Simulation summary

With MACE-MPA-0 (machine-learned potential), we obtain for YCuOSe in No. 129 a bulk modulus of 67 GPa.
With MACE-MPA-0 (machine-learned potential), we obtain for Sb₂O₂Se in No. 139 (remark: without LO-TO splitting) a top optical phonon of 385 cm-1.
With PET-MAD-S 1.6 (machine-learned potential), we obtain for In₂GaTe₃ (indium gallium telluride) in No. 164 (ε_biax = +1% in the (0001) plane) an energy relative to the unstrained cell of 1.017 meV/atom and a mean in-plane stress, positive in tension of 0.558 GPa.
With mBJ, we obtain for KBeN (potassium beryllium nitride) in No. 64 a computed band gap of 3.3 eV.
Calculations on chalcopyrite-type CuPN₂ ([110] axis strained uniaxially by +1.5%) with HSE06 yield a computed band gap of 3.3 eV.
Calculations on Hf₂Cl₄IBr₃ in No. 1 with GAM (remark: doubtful) yield a hole mass (harmonic mean over directions) of 2.739 m_e.
Calculations on intermetallic Mn₂GaBi₃ in No. 115 with PBEsol (remark: without LO-TO splitting) yield a top optical phonon of 168 cm-1.
With PBEsol, we obtain for K2TiTeO6 in Fm-3m an energy of formation of -2.0 eV/atom.